Relaxed structures from a DFT study of these cases:
- a 2-atom Cu cluster on α-cristobalite SiO2(101) with 2.4 OSiMe3 and 2.4 OH per nm²
- a single Cu adatom on α-cristobalite SiO2(101) with 2.4 OSiMe3 and 2.4 OH per nm²
- a 3-atom Cu cluster on α-cristobalite SiO2(101) with 2.4 OSiMe3 and 2.4 OH per nm²
- a 4-atom Cu cluster on α-cristobalite SiO2(101) with 2.4 OSiMe3 and 2.4 OH per nm²
- a 5-atom Cu cluster on α-cristobalite SiO2(101) with 2.4 OSiMe3 and 2.4 OH per nm²
- a 6-atom Cu cluster on α-cristobalite SiO2(101) with 2.4 OSiMe3 and 2.4 OH per nm²

They can include metastable forms and reference structures, such as a clean host or a free molecule. Learned potentials proposed many of the starting structures, and made any amorphous part.

A slab (C12Cu3H48O64Si36, net moment 1 μB), relaxed in r2SCAN+rVV10 with the first 40 atoms held:
163
Lattice="12.8567 0 0 -2.0524 12.6918 0 0 0 30.6" pbc="T T F"
H 7.08 2.814 2
H 3.353 5.987 2
H -0.375 9.16 2
H 8.755 12.333 2
H 1.73 0.184 2.474
H 10.859 3.357 2.474
H 7.132 6.53 2.474
H 3.405 9.703 2.474
O 5.86 1.102 3.332
O 2.133 4.275 3.332
O 11.262 7.448 3.332
O 7.535 10.621 3.332
Si 6.589 2.542 3.355
Si 2.862 5.715 3.355
Si -0.866 8.888 3.355
Si 8.264 12.061 3.355
Si 2.254 0.294 3.843
O 9.266 0.518 3.774
Si 11.383 3.467 3.843
O 5.539 3.691 3.774
Si 7.656 6.64 3.843
O 1.812 6.864 3.774
Si 3.929 9.813 3.843
O 10.942 10.037 3.774
O 0 2.816 3.898
O 9.129 5.989 3.898
O 5.402 9.162 3.898
O 1.675 12.335 3.898
Si 5.232 0.017 4.345
O 2.383 1.84 4.29
Si 1.505 3.19 4.345
O 11.512 5.013 4.29
Si 10.634 6.363 4.345
O 7.785 8.186 4.29
Si 6.907 9.536 4.345
O 4.058 11.358 4.29
O 7.806 2.577 4.414
O 4.078 5.75 4.414
O 0.351 8.923 4.414
O 9.48 12.096 4.414
Si 9.107 1.72 4.84
Si 5.374 4.894 4.843
Si 1.648 8.07 4.834
O 10.405 2.681 4.867
O 6.684 5.841 4.867
O 2.958 9.014 4.865
Si 10.777 11.232 4.851
O -0.777 12.189 4.865
O 5.265 0.627 5.843
O 10.697 7.01 5.824
O 6.962 10.158 5.84
O 1.498 3.801 5.854
O 8.93 1.12 6.324
O 5.157 4.311 6.331
O 1.417 7.474 6.309
O 10.579 10.588 6.318
O 9.562 5.131 7.215
O 5.824 8.273 7.233
Si 4.79 0.228 7.339
O 0.431 1.947 7.346
Si 10.235 6.608 7.308
Si 6.483 9.746 7.325
O 2.032 11.467 7.267
Si 1.087 3.418 7.378
O 7.33 3.798 7.728
O 3.611 6.916 7.659
Si 2.131 7.554 7.749
O 11.093 0.595 7.81
Si 9.598 1.173 7.793
Si 5.82 4.376 7.798
O 9.113 7.634 7.841
O -0.13 10.028 7.801
Si -1.62 10.658 7.796
O 3.723 1.31 7.875
O 5.379 10.793 7.86
O 0.007 4.465 7.988
Si 8.833 4.088 8.189
O 6.057 0.255 8.341
O 9.643 2.716 8.321
O 2.383 3.494 8.341
O 11.471 6.631 8.334
Si 5.073 7.265 8.252
O 2.26 9.073 8.293
Si 1.359 10.423 8.309
O -1.482 12.19 8.269
Si 12.597 0.89 8.368
O 5.922 5.892 8.361
O 7.713 9.778 8.369
O 8.667 0.299 8.766
O 4.967 3.466 8.804
O 1.24 6.686 8.761
O 10.302 9.808 8.806
Si 5.276 12.081 8.836
Si 3.609 2.58 8.868
Si -0.105 5.803 8.889
Si 8.973 8.893 8.859
O 8.853 4.729 9.735
O 4.998 7.875 9.75
O 1.401 10.994 9.823
O -0.203 1.413 9.875
H 8.524 5.629 9.872
H 4.607 8.745 9.881
H 0.719 11.603 10.135
O 8.726 8.288 10.324
H 0.046 8.649 10.306
O 3.397 2.098 10.381
O 5.119 11.604 10.363
O -0.301 5.543 10.47
H 7.813 1.985 10.772
H 11.269 8.323 10.868
H 6.081 1.685 10.97
Cu 11.585 2.274 11.122
Cu 9.917 3.853 11.087
H 2.445 6.92 11.114
H 4.175 5.016 11.199
C -0.539 8.31 11.163
Cu 0.148 0.158 11.326
H 7.835 12.557 11.334
C 7.058 1.558 11.441
H 1.086 3.814 11.453
H 6.328 9.675 11.521
H 5.48 3.94 11.7
Si 0.048 6.633 11.706
Si 5.41 12.456 11.773
Si 3.313 2.779 11.898
C 4.459 4.254 11.929
H 7.466 5.864 11.891
Si 8.289 8.211 11.925
C 1.878 6.745 12.03
H 5.826 8.062 12.011
H -0.403 9.056 11.95
H 9.238 5.899 12.097
H 10.691 3.033 12.16
C 1.546 3.225 12.249
C 6.563 8.845 12.187
C 7.216 12.357 12.215
H 7.075 2.142 12.366
H 0.973 2.293 12.358
C 8.297 6.393 12.37
H 2.28 5.857 12.515
H 9.787 10.112 12.482
H 7.519 11.393 12.623
H 2.058 7.597 12.693
H 3.278 11.665 12.724
H 4.464 4.728 12.915
H 9.52 0.431 12.954
H 3.24 0.595 13.024
C 9.505 9.166 12.956
H 4.881 1.255 13.094
H 10.423 8.607 13.138
C 4.317 11.675 13.055
C 3.825 1.51 13.151
H 1.455 3.775 13.189
C -0.806 6.024 13.242
H 10.965 6.117 13.198
H 6.457 9.194 13.217
H 4.621 10.641 13.225
H -0.572 4.974 13.429
H 8.174 6.263 13.449
H 9.062 9.403 13.927
H 4.366 12.201 14.012
H -0.463 6.605 14.103
H 3.625 1.889 14.157

A slab (C12Cu4H48O64Si36), relaxed in r2SCAN+rVV10 with the first 40 atoms held:
164
Lattice="12.8567 0 0 -2.0524 12.6918 0 0 0 30.6" pbc="T T F"
H 7.08 2.814 2
H 3.353 5.987 2
H -0.375 9.16 2
H 8.755 12.333 2
H 1.73 0.184 2.474
H 10.859 3.357 2.474
H 7.132 6.53 2.474
H 3.405 9.703 2.474
O 5.86 1.102 3.332
O 2.133 4.275 3.332
O 11.262 7.448 3.332
O 7.535 10.621 3.332
Si 6.589 2.542 3.355
Si 2.862 5.715 3.355
Si -0.866 8.888 3.355
Si 8.264 12.061 3.355
Si 2.254 0.294 3.843
O 9.266 0.518 3.774
Si 11.383 3.467 3.843
O 5.539 3.691 3.774
Si 7.656 6.64 3.843
O 1.812 6.864 3.774
Si 3.929 9.813 3.843
O 10.942 10.037 3.774
O 0 2.816 3.898
O 9.129 5.989 3.898
O 5.402 9.162 3.898
O 1.675 12.335 3.898
Si 5.232 0.017 4.345
O 2.383 1.84 4.29
Si 1.505 3.19 4.345
O 11.512 5.013 4.29
Si 10.634 6.363 4.345
O 7.785 8.186 4.29
Si 6.907 9.536 4.345
O 4.058 11.358 4.29
O 7.806 2.577 4.414
O 4.078 5.75 4.414
O 0.351 8.923 4.414
O 9.48 12.096 4.414
Si 9.099 1.719 4.839
Si 5.377 4.89 4.847
Si 1.655 8.068 4.832
O 10.411 2.663 4.867
O 6.678 5.847 4.865
O 2.952 9.027 4.864
Si 10.779 11.237 4.852
O -0.774 12.192 4.866
O 5.248 0.677 5.82
O 10.692 7.005 5.833
O 6.921 10.156 5.84
O 1.539 3.779 5.857
O 8.833 1.118 6.311
O 5.174 4.287 6.33
O 1.501 7.429 6.299
O 10.591 10.651 6.346
O 9.402 5.179 7.125
O 1.924 11.576 7.213
Si 4.69 0.332 7.291
O 0.263 2.012 7.311
Si 1.002 3.45 7.347
Si 10.116 6.622 7.296
O 5.666 8.379 7.298
Si 6.389 9.826 7.328
O 10.944 0.559 7.764
Si 9.483 1.241 7.779
O 3.634 1.442 7.788
Si 5.802 4.389 7.817
O -0.056 4.585 7.801
Si 2.09 7.606 7.788
O 9.05 7.741 7.769
O 5.345 10.964 7.801
O 7.285 3.751 7.861
O -0.192 10.149 7.937
Si -1.685 10.759 7.853
O 3.553 6.95 7.976
O 9.673 2.784 8.229
O 2.224 9.162 8.179
O 5.914 0.356 8.341
Si 12.415 0.952 8.314
Si 8.808 4.168 8.25
O 5.944 5.936 8.272
Si 1.34 10.507 8.28
O 2.203 3.488 8.433
O 11.302 6.612 8.4
Si 5.082 7.301 8.358
O 7.618 9.84 8.375
O -1.613 12.293 8.354
O 1.054 6.845 8.75
O 8.519 0.467 8.823
O 4.822 3.589 8.82
Si -0.203 5.831 8.817
Si 8.898 8.957 8.824
O 10.219 9.889 8.825
Si 5.154 12.211 8.812
Si 3.512 2.641 8.869
O 8.965 4.891 9.677
O 12.348 1.526 9.827
O 1.42 11.1 9.787
O 5.155 7.892 9.873
H 11.75 2.252 10.039
H 2.299 11.202 10.166
H 6.022 7.86 10.295
O 8.609 8.415 10.313
O 4.84 11.714 10.315
O 3.36 2.079 10.366
O -0.245 5.346 10.362
H 2.875 6.135 10.43
H -0.089 8.203 10.847
Cu 7.442 4.76 10.893
H 7.676 10.801 11.014
Cu 9.716 3.812 11.069
H 2.629 4.515 11.072
H 7.738 12.56 11.161
C 2.485 5.575 11.28
H 10.703 6.458 11.279
H 11.233 9.727 11.471
Si 0.694 5.966 11.609
H 1.477 8.312 11.624
C 7.372 11.645 11.635
C 0.499 7.828 11.687
H 0.681 0.991 11.844
Si 5.531 11.73 11.817
H 6.865 1.39 11.869
Si 3.028 1.704 11.931
H 0.769 2.738 11.924
Si 9.211 8.353 11.862
H 2.594 12.536 11.934
H 9.886 10.749 11.952
H 0.938 11.918 11.973
C 10.077 6.735 12.128
C 10.368 9.788 12.134
H 9.746 2.794 12.222
Cu 5.815 3.958 12.231
H 3.087 5.849 12.153
H 4.866 9.386 12.22
C 1.22 1.82 12.302
Cu 7.978 2.934 12.28
H 9.339 5.937 12.28
C 3.651 0.005 12.352
H 0.015 8.165 12.605
H 7.861 11.556 12.607
C 7.19 0.678 12.66
H 3.915 3.938 12.707
C 4.729 10.334 12.744
H 7.075 7.55 12.785
H 3.653 10.518 12.818
H 12.066 4.564 13.029
H 10.7 6.774 13.025
C 7.754 8.376 13.02
H 7.189 9.305 12.995
C 3.97 2.891 13.057
H 8.101 1.042 13.168
H 5.016 2.541 13.181
C 0.132 5.129 13.186
H 10.739 9.785 13.164
H 6.384 0.629 13.392
H 1.06 1.781 13.383
H 1.672 12.59 13.439
H 0.886 4.433 13.559
H 5.117 10.228 13.759
H -0.057 5.862 13.973
H 8.098 8.22 14.047
H 3.554 2.901 14.069

A slab (C12Cu5H48O64Si36, net moment 1 μB), relaxed in r2SCAN+rVV10 with the first 40 atoms held:
165
Lattice="12.8567 0 0 -2.0524 12.6918 0 0 0 30.6" pbc="T T F"
H 7.08 2.814 2
H 3.353 5.987 2
H -0.375 9.16 2
H 8.755 12.333 2
H 1.73 0.184 2.474
H 10.859 3.357 2.474
H 7.132 6.53 2.474
H 3.405 9.703 2.474
O 5.86 1.102 3.332
O 2.133 4.275 3.332
O 11.262 7.448 3.332
O 7.535 10.621 3.332
Si 6.589 2.542 3.355
Si 2.862 5.715 3.355
Si -0.866 8.888 3.355
Si 8.264 12.061 3.355
Si 2.254 0.294 3.843
O 9.266 0.518 3.774
Si 11.383 3.467 3.843
O 5.539 3.691 3.774
Si 7.656 6.64 3.843
O 1.812 6.864 3.774
Si 3.929 9.813 3.843
O 10.942 10.037 3.774
O 0 2.816 3.898
O 9.129 5.989 3.898
O 5.402 9.162 3.898
O 1.675 12.335 3.898
Si 5.232 0.017 4.345
O 2.383 1.84 4.29
Si 1.505 3.19 4.345
O 11.512 5.013 4.29
Si 10.634 6.363 4.345
O 7.785 8.186 4.29
Si 6.907 9.536 4.345
O 4.058 11.358 4.29
O 7.806 2.577 4.414
O 4.078 5.75 4.414
O 0.351 8.923 4.414
O 9.48 12.096 4.414
Si 5.372 4.886 4.848
Si 1.658 8.072 4.825
Si 10.777 11.233 4.842
Si 9.103 1.715 4.855
O 10.409 2.668 4.866
O 6.677 5.842 4.866
O 2.952 9.032 4.862
O -0.779 12.194 4.866
O 5.275 0.703 5.802
O 1.484 3.811 5.848
O 10.709 6.985 5.843
O 6.903 10.193 5.828
O 8.926 1.102 6.344
O 5.127 4.27 6.319
O 1.524 7.44 6.294
O 10.577 10.588 6.307
O 9.341 5.278 7.218
O 1.858 11.666 7.165
Si 4.664 0.401 7.257
Si 10.11 6.691 7.318
O 5.672 8.458 7.314
Si 6.393 9.907 7.334
O 0.2 2.135 7.394
Si 0.97 3.558 7.358
O 3.624 1.554 7.682
O 9.088 7.874 7.717
O 7.24 3.738 7.809
Si 5.774 4.406 7.796
Si 2.125 7.696 7.764
Si -1.656 10.755 7.788
O 5.36 11.049 7.835
Si 9.484 1.31 7.851
O -0.038 4.716 7.861
O -0.177 10.119 7.884
O 10.947 0.631 8.009
O 3.57 7.021 7.992
O 2.284 9.263 8.098
O -1.524 12.329 8.122
O 9.632 2.873 8.2
O 5.945 5.965 8.172
Si 1.336 10.564 8.227
O 5.852 0.402 8.343
Si 12.49 0.954 8.331
Si 8.721 4.217 8.276
Si 5.118 7.337 8.341
O 2.205 3.596 8.395
O 7.642 9.943 8.354
O 11.28 6.692 8.452
O 1.055 7.005 8.741
Si 3.487 2.703 8.814
O 4.804 3.643 8.847
Si 8.918 9.056 8.807
O 10.237 10.001 8.836
O 8.442 0.571 8.874
Si -0.186 5.984 8.85
Si 5.085 12.271 8.864
O 8.731 4.986 9.688
O 1.377 11.155 9.733
O 12.614 1.361 9.922
O 5.255 7.864 9.871
H 2.987 5.875 10.077
H 2.238 11.363 10.113
O 3.184 2.036 10.242
H 0.64 1.568 10.257
H 6.131 7.79 10.268
O 8.631 8.471 10.27
O 4.701 11.789 10.347
H 8.516 4.464 10.501
O -0.111 5.622 10.454
Cu 8.689 1.778 10.825
H 0.097 8.534 10.869
Cu 11.078 2.138 11.046
H 1.846 8.577 10.964
H 7.37 10.537 10.976
C 2.701 5.647 11.102
H 2.719 4.564 11.218
Cu 11.443 4.399 11.423
C 0.953 8.177 11.445
Si 1.029 6.313 11.545
H 11.197 7.174 11.533
H 7.466 12.23 11.496
H 4.424 9.026 11.649
H 5.234 3.262 11.756
H 3.465 6.069 11.761
H 9.829 6.08 11.836
H 11.11 9.905 11.833
H 9.666 10.915 11.782
C 7.062 11.238 11.753
Si 3.233 1.851 11.889
Si 9.136 8.451 11.854
Si 5.226 11.385 11.885
H 0.822 12.106 11.892
H 2.552 12.49 11.901
Cu 7.256 3.219 12.042
H 1.008 3.022 12.052
C 10.289 7.036 12.117
Cu 9.537 3.395 12.222
C 10.094 10.015 12.223
C 3.631 0.088 12.295
H 0.885 8.615 12.444
C 4.29 9.847 12.353
H 3.222 10.085 12.399
H 0.882 1.319 12.484
C 1.528 2.201 12.556
C 4.532 3.01 12.575
H 6.753 8.722 12.6
H 6.719 0.976 12.706
H 7.512 10.946 12.702
H 7.349 7.062 12.758
H 4.131 3.953 12.946
C 7.615 8.118 12.876
H 10.561 6.967 13.173
C 4.844 12.69 13.166
C 0.59 5.765 13.27
H 10.175 10.174 13.302
H 5.092 2.536 13.385
H 0.366 4.701 13.356
H 4.583 9.509 13.351
H 1.612 12.653 13.38
H 1.578 2.46 13.617
H -0.258 6.315 13.675
H 7.771 0.127 13.809
H 3.991 12.428 13.793
H 1.457 5.977 13.906
H 7.81 8.28 13.94

A slab (C12Cu5H48O64Si36, net moment 1 μB), relaxed in r2SCAN+rVV10 with the first 40 atoms held:
165
Lattice="12.8567 0 0 -2.0524 12.6918 0 0 0 30.6" pbc="T T F"
H 7.08 2.814 2
H 3.353 5.987 2
H -0.375 9.16 2
H 8.755 12.333 2
H 1.73 0.184 2.474
H 10.859 3.357 2.474
H 7.132 6.53 2.474
H 3.405 9.703 2.474
O 5.86 1.102 3.332
O 2.133 4.275 3.332
O 11.262 7.448 3.332
O 7.535 10.621 3.332
Si 6.589 2.542 3.355
Si 2.862 5.715 3.355
Si -0.866 8.888 3.355
Si 8.264 12.061 3.355
Si 2.254 0.294 3.843
O 9.266 0.518 3.774
Si 11.383 3.467 3.843
O 5.539 3.691 3.774
Si 7.656 6.64 3.843
O 1.812 6.864 3.774
Si 3.929 9.813 3.843
O 10.942 10.037 3.774
O 0 2.816 3.898
O 9.129 5.989 3.898
O 5.402 9.162 3.898
O 1.675 12.335 3.898
Si 5.232 0.017 4.345
O 2.383 1.84 4.29
Si 1.505 3.19 4.345
O 11.512 5.013 4.29
Si 10.634 6.363 4.345
O 7.785 8.186 4.29
Si 6.907 9.536 4.345
O 4.058 11.358 4.29
O 7.806 2.577 4.414
O 4.078 5.75 4.414
O 0.351 8.923 4.414
O 9.48 12.096 4.414
Si 5.372 4.89 4.847
Si 1.649 8.073 4.828
Si 10.774 11.235 4.85
Si 9.105 1.719 4.851
O 10.409 2.674 4.865
O 6.682 5.839 4.869
O 2.959 9.016 4.865
O -0.774 12.184 4.866
O 5.298 0.621 5.848
O 10.722 6.993 5.826
O 6.963 10.129 5.849
O 1.484 3.801 5.853
O 8.912 1.152 6.348
O 5.129 4.293 6.328
O 1.407 7.494 6.303
O 10.531 10.63 6.327
O 9.438 5.131 7.145
O 1.982 11.477 7.201
Si 4.768 0.225 7.323
O 0.372 1.927 7.285
Si 10.163 6.577 7.271
O 5.753 8.304 7.278
Si 6.444 9.765 7.335
Si 1.02 3.407 7.359
O 9.048 7.653 7.721
Si 9.514 1.235 7.849
O 3.685 1.319 7.809
O 7.251 3.771 7.793
Si 5.749 4.367 7.816
O 3.529 6.933 7.751
Si 2.052 7.581 7.77
O -0.197 10.079 7.777
Si -1.691 10.685 7.812
O 5.387 10.881 7.799
O 11.001 0.623 7.893
O -0.062 4.461 7.95
Si 8.752 4.14 8.216
O 5.849 5.895 8.34
Si 5.013 7.282 8.283
O 2.147 9.096 8.333
Si 1.296 10.47 8.268
O 5.955 0.208 8.419
Si 12.523 0.933 8.357
O 9.587 2.78 8.359
O 2.292 3.464 8.352
O 11.332 6.565 8.376
O 7.666 9.769 8.399
O -1.604 12.2 8.356
O 1.108 6.714 8.724
O 8.552 0.391 8.818
Si 3.531 2.553 8.845
O 4.86 3.484 8.825
Si 8.931 8.851 8.798
O 10.255 9.779 8.802
Si -0.197 5.778 8.879
Si 5.23 12.081 8.873
O 8.777 4.906 9.691
H 8.565 5.852 9.733
O 4.982 7.998 9.732
O -0.191 1.661 9.782
O 1.297 11.128 9.752
H 0.96 12.025 9.855
O 8.718 8.127 10.232
O 3.287 1.961 10.316
H 4.411 7.642 10.419
H -0.005 8.732 10.361
O 5.13 11.482 10.355
O -0.307 5.541 10.471
H 12.128 1.36 10.554
H 2.539 5.931 11.039
H 2.356 7.698 11.003
H 11.291 8.22 10.98
H 5.635 1.363 11.096
C -0.506 8.291 11.225
H 0.92 3.725 11.344
Cu 9.456 4.02 11.35
H 8.45 10.894 11.322
H 7.369 1.592 11.385
H 4.142 4.636 11.562
Si 0.233 6.626 11.631
C 2.104 6.789 11.555
H 6.03 9.035 11.624
H 10.124 10.31 11.682
C 6.457 1.114 11.768
Cu 10.314 1.919 11.801
Si 8.445 8.515 11.828
H 2.452 10.96 11.797
Si 3.024 2.456 11.889
Si 4.726 11.981 11.889
H 6.322 7.335 12.008
C 9.077 10.276 12
C 1.293 3.062 12.123
H -0.384 8.989 12.059
Cu 9.178 12.526 12.146
H 0.598 2.216 12.182
H 5.282 3.469 12.218
C 6.643 8.359 12.218
C 4.25 3.813 12.273
H 3.68 9.848 12.401
C 3.328 10.884 12.441
H 9.334 6.319 12.553
H 2.547 6.852 12.552
H 2.526 0.177 12.653
H 6.26 1.556 12.747
H 6.981 12.411 12.834
C 9.388 7.355 12.919
H 4.216 0.552 13.003
C 3.211 0.965 12.983
H 10.44 7.616 13.002
H 8.978 10.611 13.043
H 1.239 3.582 13.083
C 6.12 11.783 13.103
H 6.457 10.757 13.234
H 4.075 4.219 13.274
H 11.613 5.484 13.264
C -0.29 6.025 13.313
H 6.468 8.548 13.28
Cu 10.263 3.534 13.459
H 3.031 11.089 13.471
Cu 11.594 1.577 13.673
H 0.443 5.349 13.749
H 8.962 7.352 13.926
H 2.929 1.226 14.007
H -0.412 6.867 14
H 5.771 12.142 14.077

A slab (C12Cu5H48O64Si36, net moment 1 μB), relaxed in PBEsol with the first 40 atoms held:
165
Lattice="12.8567 0 0 -2.0524 12.6918 0 0 0 30.6" pbc="T T F"
H 7.08 2.814 2
H 3.353 5.987 2
H -0.375 9.16 2
H 8.755 12.333 2
H 1.73 0.184 2.474
H 10.859 3.357 2.474
H 7.132 6.53 2.474
H 3.405 9.703 2.474
O 5.86 1.102 3.332
O 2.133 4.275 3.332
O 11.262 7.448 3.332
O 7.535 10.621 3.332
Si 6.589 2.542 3.355
Si 2.862 5.715 3.355
Si -0.866 8.888 3.355
Si 8.264 12.061 3.355
Si 2.254 0.294 3.843
O 9.266 0.518 3.774
Si 11.383 3.467 3.843
O 5.539 3.691 3.774
Si 7.656 6.64 3.843
O 1.812 6.864 3.774
Si 3.929 9.813 3.843
O 10.942 10.037 3.774
O 0 2.816 3.898
O 9.129 5.989 3.898
O 5.402 9.162 3.898
O 1.675 12.335 3.898
Si 5.232 0.017 4.345
O 2.383 1.84 4.29
Si 1.505 3.19 4.345
O 11.512 5.013 4.29
Si 10.634 6.363 4.345
O 7.785 8.186 4.29
Si 6.907 9.536 4.345
O 4.058 11.358 4.29
O 7.806 2.577 4.414
O 4.078 5.75 4.414
O 0.351 8.923 4.414
O 9.48 12.096 4.414
Si 1.661 8.069 4.839
Si 9.105 1.713 4.868
O 10.414 2.671 4.882
Si 5.375 4.885 4.859
O 6.683 5.844 4.881
O 2.958 9.033 4.88
Si 10.78 11.232 4.855
O -0.773 12.196 4.882
O 5.28 0.704 5.812
O 6.9 10.192 5.84
O 1.471 3.815 5.855
O 10.698 6.975 5.859
O 5.12 4.27 6.337
O 1.526 7.432 6.318
O 10.586 10.589 6.332
O 8.932 1.102 6.368
O 1.844 11.674 7.179
Si 4.666 0.405 7.275
O 9.329 5.294 7.297
O 5.675 8.456 7.342
O 0.197 2.158 7.447
Si 0.976 3.581 7.381
Si 10.116 6.703 7.355
Si 6.397 9.911 7.358
O 3.623 1.565 7.702
O 7.245 3.716 7.816
Si 5.782 4.403 7.817
Si 2.137 7.703 7.792
O 9.099 7.897 7.762
Si -1.649 10.77 7.821
Si 9.491 1.317 7.883
O -0.027 4.747 7.9
O -0.171 10.117 7.938
O 5.358 11.051 7.87
O 3.577 7.009 8.042
O 10.954 0.622 8.05
O 2.315 9.277 8.105
O 9.656 2.884 8.23
O 5.967 5.964 8.204
O -1.5 12.348 8.152
Si 8.711 4.209 8.34
Si 1.35 10.571 8.263
O 5.849 0.407 8.375
Si 12.496 0.966 8.384
O 2.23 3.642 8.401
Si 5.131 7.336 8.385
O 7.646 9.964 8.389
O 11.294 6.726 8.488
Si 3.488 2.716 8.839
O 1.071 7.04 8.805
O 8.446 0.584 8.919
O 4.823 3.64 8.892
Si -0.172 6.01 8.905
Si 8.923 9.078 8.861
O 10.242 10.032 8.891
Si 5.087 12.276 8.906
O 8.667 4.923 9.785
O 1.431 11.146 9.78
O 5.276 7.858 9.923
O 12.632 1.349 9.99
H 2.32 11.365 10.118
H 0.669 1.61 10.293
O 3.131 2.063 10.272
H 3.011 6.024 10.256
H 6.183 7.842 10.282
O 8.611 8.509 10.334
O 4.684 11.812 10.401
O -0.121 5.658 10.52
H 8.518 4.326 10.584
Cu 8.741 1.773 10.883
H 1.654 8.661 10.952
H 7.419 10.6 11.026
Cu 11.129 2.165 11.084
H -0.096 8.569 11.209
H 2.73 4.642 11.342
C 2.687 5.738 11.266
Cu 11.483 4.408 11.506
H 5.541 2.761 11.578
H 11.103 7.044 11.586
C 0.876 8.222 11.592
H 4.455 9.025 11.637
H 7.461 12.299 11.6
Si 0.984 6.362 11.66
C 7.074 11.278 11.821
Si 3.317 1.885 11.921
H 9.682 5.989 11.87
Si 9.086 8.405 11.939
Si 5.231 11.388 11.941
H 0.745 12.165 11.864
H 3.41 6.162 11.983
H 11.074 9.862 11.956
H 2.508 12.429 11.959
H 9.614 10.869 12.093
Cu 7.305 3.14 12.207
H 1.193 3.222 12.218
C 10.18 6.933 12.172
C 3.584 0.094 12.318
Cu 9.581 3.389 12.291
C 4.809 2.909 12.42
C 4.302 9.831 12.371
C 10.072 9.922 12.41
H 3.223 10.06 12.408
H 4.599 3.982 12.516
H 0.995 8.632 12.608
H 1.003 1.536 12.716
C 1.708 2.386 12.72
H 7.189 7.069 12.732
H 6.715 8.794 12.707
H 7.512 10.965 12.78
H 7.253 0.975 12.937
C 7.535 8.098 12.928
H 10.445 6.836 13.237
C 4.875 12.654 13.262
H 5.243 2.53 13.363
H 0.203 4.728 13.428
C 0.483 5.793 13.366
H 4.59 9.468 13.371
H 1.502 12.642 13.411
H 10.208 9.955 13.504
H 5.885 0.002 13.602
H 1.854 2.672 13.775
H -0.354 6.382 13.767
H 1.355 5.953 14.028
H 7.753 8.162 14.007
H 5.506 12.385 14.129
